Formula & Space group & Case & measured & Functional & Result \\
\hline
InB$_2$PAs$_2$ & P3m1 & in the unit cell of GaB$_2$PAs$_2$ & - & DFT (PBEsol) & calculated VBM–CBM gap 0.00 eV \\
NbCu & P-6m2 & - & - & PET-OMat-S (machine-learned potential) & lowest zone-center optical phonon frequency (negative if imaginary) 113.2 cm^-1 \\
AlGaYN$_3$ & Cm & +1.5% strain along [001], no Poisson relaxation & - & HSE06@PBE & calculated VBM–CBM gap 3.83 eV \\
ordered WS$_{0.5}$Se$_{1.5}$ & P3m1 & uniaxial strain ∥ [1$\bar{1}$00]: -0.5% & - & PBE+D3(BJ) & V/N 19.1 Å³ per atom \\
Ge$_7$Si$_5$ & P3m1 & - & - & PET-OMAD-S (machine-learned potential) & V/N 21.5 Å³ per atom \\
MoTiSe$_2$Te$_2$ & Pm & - & - & DFT-LDA & calculated VBM–CBM gap 0.00 eV \\
ordered W$_{0.5}$Mo$_{0.5}$Te$_2$ & P$\bar{3}$m1 & -1.5% equibiaxial strain in (0001) & - & rev-vdW-DF2 & hole conductivity effective mass (directional harmonic mean) 0.591 m₀; strain energy 5.767 meV atom⁻¹; average in-plane stress (σ$_{xx}$ + σ$_{yy}$)/2 (tensile > 0) -2.420 GPa \\
MgS & P63mc & - & - & DFT (PBEsol) & calculated direct gap E$_g$,dir 3.315 eV \\
Zr2NbO6 & P-3m1 & +1% biaxial strain in the (0001) plane & - & DFT (PBE) & V/N 10.9 Å³ per atom \\
MoS & P6$_3$/mmc & - & - & DFT (PBEsol) & V/N 14.0 Å³ per atom \\
Al$_2$O$_3$ & Pna2$_1$ & - & Al2O3 (phase not stated): band gap = 8.7 eV & r2SCAN meta-GGA & calculated VBM–CBM gap 6.01 eV \\
Fe3NiB2 & Fmm2 & - & - & AM05 & N(E) within ~0.2 eV of E$_F$ 0.859 states/eV per atom; spin polarization around the Fermi energy -18.92 %; maximum local spin moment 1.815 μ_B \\